Computed values

Ag2AuCu5 (Cmmm) was studied in EAM (force field) (remark: doubtful: it relaxed to a cell whose proportions differ from the given one's by over 8%), where its mean atomic volume equals 14.1 Å³/atom.
A Sc_{Nb} center in NbMo7 (R-3m) (1 in 4) was studied in PET-OMAD-S (machine-learned potential), where its substitution energy equals 0.37 eV.
Within r2SCAN, the (100) surface plane of Fe2Pt2Ni3 (C2/m) (4.1 Å film) is found to have a work function φ of 4.68 eV.
Within HSE06, a neutral V_{Na} center in CsNa2CuO2 (I4/mmm) (30-atom cell) is found to have a computed maximum bandgap in the neighbourhood of the Fermi energy of 3.153 eV, a computed highest occupied to lowest unoccupied eigenvalue gap of 0.000 eV, a total magnetic moment per cell of 1 Bohr magnetons and a max. atomic spin moment ms of 0.103 Bohr magnetons.